interstitial H in amorphous InGaZnO4 (cooled at 3 K/ps), 168-atom sample no. 6 / r²SCAN + transition-state theory (remark: a learned potential made the glass; not checked against measurements) / isotope ratio of diffusion coefficients DH/DD at T = 100 °C: 1.8 / isotope ratio of diffusion coefficients DH/DD at T = 200 °C: 1.5 / isotope ratio of diffusion coefficients DH/DD at T = 300 °C: 1.4 / isotope ratio of diffusion coefficients DH/DD at T = 400 °C: 1.3